Calculated properties

Compound, Functional, Remark, Static dielectric constant ε0
Hf₀.₄₉Sc₀.₃₅La₀.₁₆O₁.₇₅ glass, r²SCAN, a learned potential made the glass, 20.3
Zr₀.₇₄Si₀.₁₆Sc₀.₁O₁.₉₅ glass, r²SCAN, a learned potential made the glass, 20.5
Ti₀.₇₈Ga₀.₂₂Ox glass, r²SCAN, a learned potential made the glass, 24.8
In₀.₃₈Zn₀.₃₄Hf₀.₂₈O₁.₄₇ glass, r²SCAN, a learned potential made the glass, 17.1
Te₀.₄₁Ge₀.₂₇Se₀.₂₂Sb₀.₁ glass, r²SCAN, a learned potential made the glass, 25.0
amorphous Ge31S54Se15, r²SCAN, a learned potential made the glass, 6.55
Te₀.₆₃Sb₀.₃In₀.₀₇ glass, r²SCAN, a learned potential made the glass, 39.5
Al₀.₆₆Nb₀.₂₇Hf₀.₀₇O₁.₈₁ glass, r²SCAN, a learned potential made the glass, 14.3
Hf₀.₅₉La₀.₂₂Al₀.₁₉O₁.₇₉ glass, r²SCAN, a learned potential made the glass, 17.5
amorphous Zr68Al17Sc15 oxynitride with 30% N, r²SCAN, a learned potential made the glass, 22.7
S₀.₈₅Se₀.₁As₀.₀₅ glass, r²SCAN, a learned potential made the glass, 5.01
amorphous Sn51In23Hf17Zn9 oxide, r²SCAN, a learned potential made the glass, 15.0